alpha-calcium pentafluoroaluminate by HSE06 hybrid DFT → theoretical E_g 9.63 eV
TlMnRhSe3 [R3m] by r2SCAN meta-GGA → density 7.06 g/cc, energy above the lowest-energy combination of other phases 27 meV atom⁻¹, E_coh per atom 3.68 eV per atom
Rb2AgBiBr6 [Fm-3m] by HSE06 hybrid DFT → theoretical E_g 2.18 eV
nickel(III) fluoride [P212121] by r2SCAN+U → density 4.70 g/cc, energy above the lowest-energy combination of other phases 45 meV atom⁻¹
LiCr2O4 [P2/m] by r2SCAN meta-GGA → E_f -2.21 eV per atom
Li2MoFeAs2 [P-4m2] by r2SCAN meta-GGA (remark: the magnetic order is undecided) → net magnetic moment μ 0.00 μB per atom
CaPt [Cmcm] by GGA-PBE → average volume per atom 23.4 A^3/atom
TiTaCrB6 [P-6m2] by r2SCAN meta-GGA → density 7.46 g/cc, energy above the lowest-energy combination of other phases 6 meV atom⁻¹, E_coh per atom 6.66 eV per atom, total density of states (TDOS) at E_F 0.20 per eV per atom
Li2BaMg(PO4)2 [P-3] by HSE06 hybrid DFT → theoretical smallest valence-to-conduction band separation at the same k-point 7.92 eV, density 3.88 g/cc, energy above the lowest-energy combination of other phases 7 meV atom⁻¹
Hf2PbC [P63/mmc] by r2SCAN meta-GGA → bulk modulus K 134 GPa
Co2TeSe [Pmmn] by r2SCAN+rVV10 → E_f -0.13 eV per atom
Cs2TlCoF6 [Fm-3m] by r2SCAN+U → net magnetic moment μ 0.00 μB per atom
LiMg2AlTe4 [Pc] by HSEsol → theoretical smallest valence-to-conduction band separation at the same k-point 3.05 eV, density 3.96 g/cc
BaAlPH2 [Pnma] by r2SCAN+rVV10 → E_f -0.68 eV per atom
Ag2InGaS4 [I-4] by r2SCAN+rVV10 → average volume per atom 22.7 A^3/atom
BaPa2O6 [Fm-3m] by the learned potential PET-MAD, at its own relaxed structure and not DFT's → volume after relaxation with a machine learning potential 17.92 A^3/atom, MLIP formation energy (MLIP-relaxed structures) -3.790 eV per atom, energy relative to competing phases from a machine-learning potential at its own optimized geometries 48 meV atom⁻¹
caesium hexafluorohafnate [Fm-3m] by PBEsol, harmonic → lowest Γ-point optical phonon frequency (PBEsol, negative if imaginary) -29 1/cm, PBEsol maximum zone-center phonon frequency without the nonanalytic term 578 1/cm, lowest phonon frequency at cell-doubling q-points (PBEsol, negative if imaginary) -19 1/cm, most negative phonon frequency (PBEsol, 0 if no imaginary modes) -29 1/cm, maximum phonon frequency (PBEsol) 578 1/cm
Ti3As2Te2 [R-3m] by GGA-PBEsol → electron-phonon-coupling-weighted log-average phonon energy 17.0 meV, λ_L (clean limit) 91 nm, ξ_0 (clean limit) 915 nm, product λ⟨ω²⟩ of EPC constant and mean square phonon frequency 172 meV²
Ra2MnNbO6 [I4/mmm] by r2SCAN+U+rVV10 → E_f -2.93 eV per atom
Cs3FeBr5 [I4/mcm] by r2SCAN+U (remark: the magnetic order is undecided) → net magnetic moment μ 0.44 μB per atom
Li2Y4As2Te3 [Imm2] by GGA-PBE → E_f -1.32 eV per atom
Li4Ag2Sn [C2/m] by r2SCAN+rVV10 → average volume per atom 16.9 A^3/atom
CoZnAl [Fdd2] by r2SCAN meta-GGA → density 6.75 g/cc, E_coh per atom 3.44 eV per atom, total density of states (TDOS) at E_F 0.098 per eV per atom
MnRuO3 [R-3] by r2SCAN+U → net magnetic moment μ 0.60 μB per atom